Computed values

compound; space group; theory; remark; result
tetragonal Ni1 Ru1 Sc2; No. 123; r²SCAN; -; elastic Debye temperature 417.3 K
monoclinic P3 Se2 Te1 Y6; No. 12; HSE; without LO-TO splitting; top optical phonon 332 cm⁻¹
orthorhombic Ca1 I4 Li2; No. 65; r²SCAN; without LO-TO splitting; top optical phonon 260 cm⁻¹
TiGeO4; Pmn21; r²SCAN; -; energy of formation -2.6 eV per atom